First-principles data

Pd9Nb11Te4 (space group No. 12) was studied in r2SCAN, where its ΔEf equals -0.30 eV/atom.
Within r2SCAN, Ga2CuCa3P3S (space group No. 166) is found to have a V/N of 20.7 Å³/atom.